Calculated properties

## Cd2ZnTe3 (Cc), Co on Zn's site
r2SCAN+rVV10 with HSE06 band edges results
emission width at 300 K (hole capture at charge -1): 0.22 eV

## Ca2NF (Fd-3m), Ca-site Li (LiCa)
r2SCAN with HSE06 band edges results
remark: further charges may be stable
emission width at 300 K (electron capture at charge 0): 0.49 eV

## tetragonal YOF, vacancy on the Y sublattice (VY)
r2SCAN with HSE06 band edges results
emission width at 300 K (electron capture at charge -2): 0.72 eV

## BaGa(BO3)F2 (P63/m), Ba vacancy
r2SCAN with HSE06 band edges results
emission width at 300 K (electron capture at charge -1): 0.87 eV